DFT results

hydroxyl-terminated wurtzite ZnO(0001) with bridging OH at a surface density of 5.6 nm⁻², surface O atom (bonded to Zn, and to Si of the adsorbate; accepting an H bond from O; 0.7 Å above the adsorbate-free surface's top heavy atom) beside reacted SiMe3Cl (split into C3H9Si (on O) and Cl (on Zn)), coverage 0.92 per nm²; r2SCAN ΔSCF on r2SCAN+rVV10 geometries (remark: its lab check passed, but had no case like this; the slab has an unscreened polarization field; other products may be lower); final-state (screening) part of the O 1s shift (relative to the substrate's own line) 0.89 eV